| Crystal | Space group | Case | Theory | E_vac − E_F [eV] |
|---|---|---|---|---|
| Y2Rh2Zn(100) surface | Immm, no. 71 | 10.2 Å thin film | HISS | 3.4 |
| Ta4WC5(100) surface | C2/m, no. 12 | 9.0 Å thin film | DFT (PBEsol) | 4.3 |
| Zr3Au2Zn4 | - | (001)-oriented film, ~14 Å thick ({10-11} of the parent hexagonal lattice), outermost Zn replaced by Cu | r2SCAN meta-GGA | 4.0 |
| MgTaGe | - | (001)-oriented film, approximately 14 Å thick, indexed in the ordered unit cell, with In on the outermost Mg sites | optB88-vdW | 4.7 |